Calculations on Ag3AsSe4 (100) (Pmn21, no. 31) (15.9 Å thick) with revTPSS yield a calculated minimum direct band gap of 0.688 eV.

With HSE06, we obtain for Sr3AsSb (100) (Pmmn, no. 59) (7.1 Å thick) a calculated minimum direct band gap of 0.593 eV.

With HSE06, we obtain for cubic Rb3Bi (110) (12.6 Å thick) a calculated minimum direct band gap of 0.401 eV.

With optPBE-vdW, we obtain for MgTlO6I (11-20) (P312, no. 149) (5.2 Å thick) a calculated minimum direct band gap of 1.536 eV.

Calculations on NaLaSe2 (11-20) (R-3m, no. 166) (13.0 Å thick) with r2SCAN yield a calculated minimum direct band gap of 2.294 eV.

With HSE06, we obtain for the (100) surface of AgCd2AlS4 (I-42m) (8.6 Å film) a calculated minimum direct band gap of 2.527 eV.

Calculations on the (001) surface of TiSnS4 (P21/c) (6.1 Å film) with HSE06 (remark: doubtful: the cells may differ in a second way, such as a distortion that only some of them made, so their differences needn't come from the stated change) yield a calculated minimum direct band gap of 1.841 eV.

With r2SCAN, we obtain for CaPb2Te3 (P-3m1) a calculated minimum direct band gap of 1.506 eV.

Calculations on Pb2SnSSe2 (100) (Imm2, no. 44) (8.4 Å thick) with HSE06 yield a calculated minimum direct band gap of 1.629 eV.

With HSE06, we obtain for CaBiO2I (110) (Cmcm, no. 63) (15.7 Å thick) a calculated minimum direct band gap of 4.003 eV.

Calculations on a (100) film of TlHF2 (about 9 Å thick (on the ordered crystal's own axes), with Br for the outermost F) with LDA yield a calculated minimum direct band gap of 2.406 eV.

Calculations on CsInBiH (11-20) (P3m1, no. 156) (7.1 Å thick) with HSE06 yield a calculated minimum direct band gap of 1.540 eV.

Calculations on ScSeS (P-1, no. 2) with HSE06 yield a calculated minimum direct band gap of 2.074 eV.

Calculations on KLuO2 (11-20) (P63/mmc, no. 194) (5.0 Å thick) with HISS+SOC yield a calculated minimum direct band gap of 3.210 eV.

With LAK, we obtain for Mg2HgS3 (Fdd2) a calculated minimum direct band gap of 2.485 eV.

Calculations on CdSe (110) (P42/mnm, no. 136) (7.9 Å thick) with HSE06 yield a calculated minimum direct band gap of 2.400 eV. When bulk CdSe (hexagonal, P63mc) is measured, the band gap is 1.8 eV.

Calculations on AlBAs2 (11-20) (R3m, no. 160) (7.3 Å thick) with HISS yield a calculated minimum direct band gap of 2.019 eV.

Calculations on CuCd2GaS4 (Cm) with HSE06 yield a calculated minimum direct band gap of 1.114 eV.

Calculations on KAsF6 (010) (C2/m, no. 12) (7.7 Å thick) with HISS yield a calculated minimum direct band gap of 9.732 eV.

Calculations on Sr2YSbO6 (R-3, no. 148) with HLE16 yield a calculated minimum direct band gap of 4.139 eV.

With r2SCAN, we obtain for RbCl2 (100) (I4/mmm, no. 139) (9.0 Å thick) a calculated minimum direct band gap of 1.974 eV.

Calculations on Cu2SnS3 (Fdd2, no. 43) with HSE06 yield a calculated minimum direct band gap of 0.526 eV.

Calculations on Mg2Cd2S3Te (11-20) (R3m, no. 160) (6.3 Å thick) with r²SCAN+rVV10 yield a calculated minimum direct band gap of 2.303 eV.

With HSE12, we obtain for AgHg2BSe4 (100) (I-4, no. 82) (11.5 Å thick) a calculated minimum direct band gap of 1.589 eV.

With LDA, we obtain for SnPtO4 (100) (Cmmm, no. 65) (6.5 Å thick) a calculated minimum direct band gap of 0.156 eV.

With HSE06, we obtain for the (010) surface of CsSnF2Br (Cm) (10.7 Å film) a calculated minimum direct band gap of 4.063 eV.

Calculations on Ga3BN3P (P3m1, no. 156) with HSE06 yield a calculated minimum direct band gap of 1.343 eV.

With HSE06, we obtain for a (001) film of GeO2 (about 10 Å thick, with Te for the outermost O) a calculated minimum direct band gap of 2.423 eV.

Calculations on CuGaOS (P21/c, no. 14) with r²SCAN+SOC yield a calculated minimum direct band gap of 0.234 eV.

Calculations on RbHgF2Br (110) (P21/m, no. 11) (7.8 Å thick) with HISS yield a calculated minimum direct band gap of 4.667 eV.

Calculations on half-Heusler ZrPdGe (F-43m, no. 216) with HISS yield a calculated minimum direct band gap of 1.906 eV.

Calculations on a freestanding sheet of In2TeSe (P63mc, no. 186) (2L) with HSE06+D3 yield a calculated minimum direct band gap of 1.545 eV and a harmonic average of the effective mass of holes over crystal directions of 2.729 m_0.